Compound	Space group	System	Functional	Result
cubic antiperovskite Sr3SbN	-	-	r2SCAN+rVV10	ρ 4.81 g cm⁻³; formation energy with respect to competing phases -105 meV atom⁻¹; E_coh 3.85 eV per atom
TcMnI2Br4	C2	-	r2SCAN+U	ρ 4.44 g cm⁻³
half-Heusler LiInSn	F-43m	-	r²SCAN	ρ 5.26 g cm⁻³; E_coh 2.71 eV per atom; DOS(E_F) 0.02 per eV per atom
LaKTe2	Fd-3m	-	GGA-PBE	ρ 4.57 g cm⁻³; formation energy with respect to competing phases 8 meV atom⁻¹; E_coh 3.97 eV per atom
AgCs3Se2	Ibam	-	r²SCAN	ρ 4.01 g cm⁻³; E_coh 2.67 eV per atom
TaTlS3	Pnma	-	r2SCAN+rVV10	ρ 6.96 g cm⁻³; formation energy with respect to competing phases -38 meV atom⁻¹; E_coh 4.94 eV per atom
YMnPd	C2/m	-	r²SCAN	ρ 6.69 g cm⁻³; formation energy with respect to competing phases 93 meV atom⁻¹; E_coh 4.34 eV per atom; DOS(E_F) 0.65 per eV per atom
AuKS2	Pbam	spin-paired calculation	r²SCAN	ρ 4.92 g cm⁻³; E_coh 3.23 eV per atom
Li4NH	I4_1/a	-	r²SCAN	ρ 1.24 g cm⁻³; formation energy with respect to competing phases -3 meV atom⁻¹; E_coh 2.70 eV per atom
Th2RhAgPb2	P63mc	-	r²SCAN	ρ 11.32 g cm⁻³; formation energy with respect to competing phases -13 meV atom⁻¹; E_coh 4.87 eV per atom
TiH	P4/nmm	-	r²SCAN	ρ 4.10 g cm⁻³; E_coh 3.86 eV per atom; DOS(E_F) 0.62 per eV per atom
PdCu6Zn	P4/mmm	-	r²SCAN	ρ 9.47 g cm⁻³; formation energy with respect to competing phases 26 meV atom⁻¹; E_coh 3.74 eV per atom; DOS(E_F) 0.24 per eV per atom
Sc4MgTl2S8	P2/m	-	r2SCAN+rVV10	ρ 4.47 g cm⁻³; formation energy with respect to competing phases 15 meV atom⁻¹; E_coh 5.01 eV per atom
POCl3	P21/c	-	r2SCAN+D4	ρ 2.04 g cm⁻³; formation energy with respect to competing phases 7 meV atom⁻¹
CoNaN	P4_2/mmc	-	r²SCAN	ρ 3.53 g cm⁻³; formation energy with respect to competing phases 106 meV atom⁻¹; E_coh 3.52 eV per atom
PbNa3RbO3	P2_1	-	r²SCAN	ρ 3.99 g cm⁻³; formation energy with respect to competing phases 51 meV atom⁻¹; E_coh 3.26 eV per atom